First-principles data

crystal	space group	theory	remark	⟨ε∞⟩	polarization-averaged long-wavelength refractive index
CsTiO6Br	P312	PBEsol	doubtful	4.183	2.045